Calculated properties

r2SCAN meta-GGA run on Sc₂AsSe (R3m, No. 160) finished: nearest neighbours (Sc–As) = 2.65 Å, nearest neighbours (Sc–Se) = 2.81 Å
r2SCAN meta-GGA run on LiEu₄(CN₂)₃I₃ (P6₃/mmc, No. 194) finished: nearest neighbours (C–N) = 1.23 Å, nearest neighbours (Eu–N) = 2.57 Å, nearest neighbours (Li–I) = 2.96 Å
r2SCAN meta-GGA run on NbCo (Pnma, No. 62) finished: nearest neighbours (Nb–Co) = 2.55 Å
r2SCAN meta-GGA run on BaCa₃Pd (Cm, No. 8) finished: nearest neighbours (Ca–Pd) = 2.85 Å, nearest neighbours (Ba–Pd) = 3.10 Å, nearest neighbours (Ba–Ca) = 4.06 Å